DFT results

PBE0-D3(BJ)//ωB97X-D3(BJ) predicts that the gas-phase dissociative ionization e⁻ + SiMe3(NHMe) → SiMe3⁺ + NHMe + 2 e⁻ (remark: not checked against measurements) has a thermochemical threshold energy at 0 K of 10.36 eV. ωB97M-V//ωB97X-D3(BJ) gives the gas-phase electron-impact dissociative ionization e + NbF₄(NCO) → NbF₄⁺ + NCO + 2e (remark: not checked against measurements) a thermochemical threshold energy at 0 K of 11.99 eV. ωB97M-V//ωB97X-D3(BJ) predicts that the gas-phase dissociative electron attachment e⁻ + SnCl2(OMe2) → SnCl(OMe2)⁻ (as loosely held pieces) + Cl (remark: not checked against measurements) has a thermochemical threshold energy at 0 K of 3.13 eV. ωB97M-V//ωB97X-D3(BJ) gives the gas-phase dissociative electron attachment e⁻ + CuCp(NCMe) → Cu(NCMe)⁻ (as loosely held pieces) + Cp (NCMe: acetonitrile) (remark: not checked against measurements) a thermochemical threshold energy at 0 K of 2.22 eV.